First-principles data

With HSE06-D3(BJ)//r²SCAN+rVV10 with a ωB97M-V cluster correction, we obtain for the etch step (*Si)GeCl3 → *SiCl + GeCl2(g) (GeCl2 leaving; once the site has reacted with 2 Cl2; Ge in place of the reacting Si atom) on Si(100)-(2×1), with one Cl on each dimer atom (1.18 nm² cell) (remark: r2SCAN+rVV10 missed its lab check on barriers; includes the strain of a crowded layer) an activation barrier (from an intermediate) of 0.17 eV, a reverse barrier (from the adsorbed products) of 1.14 eV and an overall barrier (largest rise from any state to a later one, desorption included) of 0.44 eV.
With r²SCAN+rVV10, we obtain for the reaction O-SiHCl2* + H → O-SiHCl* + HCl (ligand's removal by a hydrogen atom; following O-H* + SiHCl3 → O-SiHCl2* + HCl; the grafted Si is bonded to one O of the surface) on hydroxylated α-cristobalite SiO2(101) (single silanols, 4.9 OH/nm²) (simulation box cross-sectional area: 1.63 nm2) (remark: not checked against measurements) an activation barrier (from the adsorbed state) of 0.64 eV, a transition-state energy (relative to the separated reactants) of 0.56 eV, a reverse barrier (from the adsorbed products) of 0.60 eV and an overall barrier (largest rise from any state to a later one, desorption included) of 0.64 eV.
Calculations on the reaction [C5H7O2]* + MoF6 → F* + [C5H7O2]MoF5* at a full inhibitor layer of acetylacetone (enol) (bound by Hacac → C5H7O2* + ½ H2; 3.4 per nm²) on bare TiN(100) (1.78 nm² cell) with rev-vdW-DF2//r²SCAN+rVV10 (remark: not checked against measurements; from a constrained structure, not a true saddle; its electronic state is in doubt; the adsorbed precursor is ionized, so this holds only at about one per cell) yield an activation barrier (from the adsorbed state) of 3.19 eV.
Calculations on the reaction N-H* + MoOCl4 → N-MoCl4(OH)* on AlN(0001) with θ(NH2) = 0.75 and θ(NH3) = 0.25 per top-layer Al atom (1.00 nm² of surface per supercell) with HSE06-D3(BJ)//r²SCAN+rVV10 (remark: r2SCAN+rVV10 missed its lab check on barriers; an electron probably moves on adsorption; its electronic state is in doubt; other bonds change too; the adsorbed molecule is an ion; the polar slab has an unscreened field) yield an activation barrier (from the adsorbed state) of 0.81 eV.
Calculations on the etch step *GeF2 + HF(g) → *GeF2-F + H (on 1 O) (HF splitting its H-F bond) on fluorinated rutile GeO2(110), with 5.6 terminal F and 5.6 bridging F per nm² (at a site with one Ge that starts bonded to O at 1.84, O at 1.84, O at 1.86, O at 1.86, F at 1.92 and F at 1.92 Å, 1.07 nm² cell) with RPBE//r²SCAN+rVV10 (remark: not checked against measurements; other bonds change too; sensitive to the slab's thickness) yield an activation barrier (from the adsorbed state) of 2.47 eV and a transition-state energy (relative to the separated reactants) of 2.46 eV.
Calculations on the reaction Si-H + HBr → Si-Br + H2 of one molecule with one Si-H bond in amorphous Si44N62H26 (a model of SiN:H at 20 at.% H concentration) (via the lowest-energy TS located among the bonds studied) with r²SCAN+rVV10 (remark: barely checked against measurements; the glass is a bond-switching model; probably about 0.2 eV too low, to judge by coupled cluster on molecules; the molecule may have easier ways to react) yield an activation barrier (from the molecule's lowest state beside the bond) of 1.49 eV.
Calculations on the reaction NH2* + CF3COOH → O2CCF3* + NH3 on amorphous Si3N4 with surface densities of 4.3 NH2 and 4.3 NH per nm² (1.16 nm² of surface per supercell) with optB88-vdW//r²SCAN+rVV10 (remark: r2SCAN+rVV10 missed its lab check on barriers; its edge-sharing tetrahedra may be unusually reactive; one patch of a glass that a learned potential made; the slab has a lower form) yield an activation barrier (from the adsorbed state) of 0.54 eV, a transition-state energy (relative to the separated reactants) of -0.45 eV and a largest barrier from a minimum on the path itself of 0.81 eV.
Calculations on the reaction aniline → C6H6N* + H* (by C-H scission) on 1 ML H(fcc)/Co(0001) (0.84 nm² of surface per supercell) with r²SCAN+rVV10 (remark: this method missed its lab check on barriers) yield an activation barrier (from the adsorbed state) of 2.28 eV and a transition-state energy (relative to the separated reactants) of 1.57 eV.